Computed values

We ran DFT-PBE on O4 Ti1 W1(1 0 0) (I-4m2, No. 119) (5.9 Å film) and found that its WF is 4.38 eV.
We ran DFT-PBEsol on N2 Sc1 Y1(1 1 0) (P4/mmm, No. 123) (9.4 Å film) and found that its WF is 3.17 eV.
When β-tin Si(0 0 1) (9.8 Å film) is calculated with DFT-PBEsol, the WF is 4.33 eV. In the lab, Si (Fd-3m) shows a work function of 4.85 eV (single crystal, (001) face, 2x1 reconstructed clean surface).
We ran WC on C3 Ta2 Zr1(10-10) (P-3m1, No. 164) (8.4 Å film) and found that its WF is 4.51 eV.